MnGa12(001) surface (space group #204), 7.5 Å thick by DFT (PBEsol) => spin polarization P close to the Fermi level -2.83 %, maximum spin magnetic moment on a single atom 2.679 μB